beta-Si3N4, substitutional Ge impurity at the Si site; HSE; nearest-neighbor Ge-N distance (charge state 0): 1.81 Å; magnitude of the Ge displacement from its lattice site for defect charge 0: 0.02 Å; nearest-neighbor Ge-N distance (charge state -2): 1.94 Å; magnitude of the Ge displacement from its lattice site for defect charge -2: 1.64 Å
gas-phase ion-pair formation e⁻ + SnMe3(NH2) → SnMe2(NH2)⁺ + CH3⁻ + e⁻; r²SCAN-D4//ωB97X-D3(BJ) (remark: not checked against measurements); thermochemical onset at 0 K: 8.96 eV
gas-phase dissociative ionization e⁻ + Zn(OH)(iPr-amd) → Zn(iPr-amd) + OH⁺ + 2 e⁻, iPr-amd: N,N'-diisopropylacetamidinato; B2GP-PLYP-D3(BJ)//ωB97X-D3(BJ) (remark: not checked against measurements); thermochemical onset at 0 K: 17.21 eV
gas-phase NiCl2 fragmenting into NiCl and atomic chlorine; CCSD(T)//ωB97X-D3(BJ) (remark: not checked against measurements); BDE at 0 K: 3.92 eV